First-principles data

| compound | system | theory | min. Si-Mo interatomic distance, d_min [Å] | Bader charge of the Si solute [e] | extra boundary-normal displacement of the grains compared with the clean boundary (positive = expansion) [Å] |
|---|---|---|---|---|---|
| silicon at a Σ19 [1-10](116) symmetrical tilt grain boundary in body-centered cubic molybdenum | on Mo sites, solute coverage 1.63 atoms/nm² | r2SCAN meta-GGA | 2.52 | -0.67 | -0.13 |